| Formula | Symmetry | Case | Theory | Result | measured |
|---|---|---|---|---|---|
| Zn<sub>2</sub>Sc<sub>2</sub>O<sub>5</sub> | Pnnm | - | r2SCAN | density ρ 4.87 g/cm3; decomposition energy (negative if stable) 65 meV/atom; cohesive energy 5.61 eV atom⁻¹ | - |
| TbFe4Si2 | Pnnm | spin-restricted | r2SCAN | density ρ 8.01 g/cm3; electronic density of states at the Fermi level N(E<sub>F</sub>) 1.426 per eV per atom | - |
| La2MoO6 | P-3 | - | r2SCAN | density ρ 6.86 g/cm3; decomposition energy (negative if stable) 97 meV/atom; cohesive energy 6.48 eV atom⁻¹ | - |
| Cs<sub>4</sub>AgI<sub>3</sub> | Im-3m | - | r2SCAN | density ρ 4.40 g/cm3; decomposition energy (negative if stable) 37 meV/atom; cohesive energy 2.47 eV atom⁻¹ | - |
| Mg<sub>2</sub>Au | Pnma | no spin | r2SCAN | density ρ 7.16 g/cm3; cohesive energy 2.80 eV atom⁻¹; electronic density of states at the Fermi level N(E<sub>F</sub>) 0.339 per eV per atom | - |
| Ta2S5 | P21/m | - | r2SCAN+rVV10 | density ρ 6.34 g/cm3; decomposition energy (negative if stable) 29 meV/atom; cohesive energy 5.62 eV atom⁻¹; electronic density of states at the Fermi level N(E<sub>F</sub>) 0.16 per eV per atom | - |
| BaAg<sub>4</sub>O<sub>3</sub> | Pbcn | - | r2SCAN | density ρ 7.16 g/cm3; decomposition energy (negative if stable) 7 meV/atom; cohesive energy 3.63 eV atom⁻¹ | - |
| TiTeF<sub>8</sub> | Pca2<sub>1</sub> | - | r2SCAN+rVV10 | density ρ 3.71 g/cm3; decomposition energy (negative if stable) 4 meV/atom; cohesive energy 4.41 eV atom⁻¹ | - |
| NaAlH4 | Imma | - | r2SCAN | density ρ 1.18 g/cm3; decomposition energy (negative if stable) 17 meV/atom; cohesive energy 2.53 eV atom⁻¹ | NaAlH4 (tetragonal, I41/a): density 1.28 g/cm³ |
| Y<sub>3</sub>AlN<sub>4</sub> | Cmc2<sub>1</sub> | - | r2SCAN | density ρ 5.33 g/cm3; decomposition energy (negative if stable) 48 meV/atom; cohesive energy 6.22 eV atom⁻¹ | - |
| Bi<sub>2</sub>IrSe<sub>5</sub> | P-1 | - | r2SCAN+rVV10 | density ρ 7.67 g/cm3; decomposition energy (negative if stable) 50 meV/atom; cohesive energy 3.65 eV atom⁻¹ | - |
| arsenopyrite-type cobalt diantimonide | - | no spin | r2SCAN+rVV10 | density ρ 8.44 g/cm3; cohesive energy 3.64 eV atom⁻¹; electronic density of states at the Fermi level N(E<sub>F</sub>) 0.104 per eV per atom | CoSb2 (arsenopyrite, P21/c): density 8.37 g/cm³ (298 K) |
| ZrCoNi<sub>4</sub> | F-43m | - | r2SCAN | density ρ 8.61 g/cm3; decomposition energy (negative if stable) 29 meV/atom; cohesive energy 5.12 eV atom⁻¹; electronic density of states at the Fermi level N(E<sub>F</sub>) 0.62 per eV per atom | - |
| La<sub>2</sub>AlWN<sub>5</sub> | Ima2 | - | r2SCAN | density ρ 7.58 g/cm3; decomposition energy (negative if stable) 119 meV/atom; cohesive energy 6.16 eV atom⁻¹ | - |
| Mn<sub>2</sub>Fe<sub>3</sub>Ga | P-3m1 | - | r2SCAN | density ρ 7.88 g/cm3; decomposition energy (negative if stable) 175 meV/atom; cohesive energy 3.81 eV atom⁻¹; electronic density of states at the Fermi level N(E<sub>F</sub>) 0.75 per eV per atom | - |
| Mo<sub>10</sub>O<sub>27</sub> | P2/m | - | r2SCAN+U | density ρ 3.81 g/cm3; electronic density of states at the Fermi level N(E<sub>F</sub>) 0.039 per eV per atom | - |
| Ba<sub>4</sub>TiAs<sub>4</sub> | P-43n | - | r2SCAN | density ρ 4.81 g/cm3; decomposition energy (negative if stable) -66 meV/atom; cohesive energy 4.06 eV atom⁻¹ | - |
| GaAlS3 | C2/m | no spin | r2SCAN+rVV10 | density ρ 3.41 g/cm3; cohesive energy 4.16 eV atom⁻¹ | - |
| Ba2Mn3ZnGe4 | P4/nmm | - | r2SCAN | density ρ 6.04 g/cm3; decomposition energy (negative if stable) 3 meV/atom; cohesive energy 3.55 eV atom⁻¹; electronic density of states at the Fermi level N(E<sub>F</sub>) 0.14 per eV per atom | - |
| Ga<sub>2</sub>SiTe<sub>5</sub> | Cc | - | r2SCAN+rVV10 | density ρ 5.29 g/cm3; decomposition energy (negative if stable) 23 meV/atom; cohesive energy 3.17 eV atom⁻¹ | - |
| BiMoO4 | P21/c | - | r2SCAN+rVV10 | density ρ 7.86 g/cm3; decomposition energy (negative if stable) 40 meV/atom; cohesive energy 5.18 eV atom⁻¹; electronic density of states at the Fermi level N(E<sub>F</sub>) 0.16 per eV per atom | - |
| La<sub>2</sub>Co<sub>2</sub>S<sub>5</sub> | P-4m2 | - | r2SCAN+rVV10 | density ρ 4.60 g/cm3; decomposition energy (negative if stable) 82 meV/atom; cohesive energy 5.31 eV atom⁻¹ | - |
| Ti<sub>2</sub>TaVN<sub>6</sub> | Pmn2<sub>1</sub> | - | r2SCAN | density ρ 7.46 g/cm3; decomposition energy (negative if stable) 272 meV/atom; cohesive energy 6.21 eV atom⁻¹; electronic density of states at the Fermi level N(E<sub>F</sub>) 0.09 per eV per atom | - |
| SrCoGe | I4<sub>1</sub>md | - | r2SCAN | density ρ 5.32 g/cm3; decomposition energy (negative if stable) 252 meV/atom; cohesive energy 3.70 eV atom⁻¹; electronic density of states at the Fermi level N(E<sub>F</sub>) 0.27 per eV per atom | - |